compound	space group	functional	remark	formation enthalpy [eV per atom]	observed
Ca₂MgPAs	Cmc2₁	r²SCAN+rVV10	-	-1.26	-
NbRhSb	F-43m	LDA	doubtful: it includes the strain energy of another functional's geometry	-0.29	-
ZnMoN₂	P6₃mc	r²SCAN	-	-0.43	-
NaO₂Cl	C2/c	LDA	doubtful: it includes the strain energy of another functional's geometry	-0.90	formation enthalpy = -307 kJ/mol, or -0.795 eV/atom (298.15 K)